Fe2Al3 [I4/mmm], (001) surface, 7.1 Å film
functional: WC
D(E) averaged from about 0.2 eV below to about 0.2 eV above EF: 0.809 states/eV per atom
maximum spin magnetic moment on a single atom: 0.000 μ_B

HfSc5Rh4In6 [Amm2]
functional: vdW-DF-C09
remark: doubtful: it includes the strain energy of another functional's geometry
alloy formation enthalpy from the P-62m parent compounds Hf3Rh2In3 and Sc3Rh2In3: -2.643 meV per atom

Cd2AlIn3O8 [R-3m]
functional: DFT-PBEsol
remark: doubtful
harmonic average of the effective mass of holes over crystal directions: 1.482 m0

CdSe [Fm-3m], Sb substituting for Se, 1 in 27
functional: mBEEF
remark: doubtful: it includes the strain energy of another functional's geometry
ΔE_sub: 1.96 eV

TaCoNiSi3 [R3m]
functional: DFT (LDA)
remark: doubtful: it includes the strain energy of another functional's geometry
enthalpy of formation: -0.53 eV per atom

cubic trivanadium silicide
functional: DFT-r2SCAN
cell parameter a: 4.682 Å
observed: a = 4.725 Å (Cr3Si type)

ordered Mg0.5Zn0.5S [P-4m2], ε_biaxial = +1.5%, strain plane (001)
functional: GW (G0W0@r2SCAN)
calculated max. energy gap near EF: 4.109 eV
calculated E_LUMO − E_HOMO: 4.109 eV

InAl6N7 [Imm2], substitutional magnesium on the aluminum site (Mg_{Al}) (site 2 of 3), 16.7% Mg doping
functional: SCAN
total spin moment ms of the cell: 1 μ_B
maximum spin magnetic moment on a single atom: 0.422 μ_B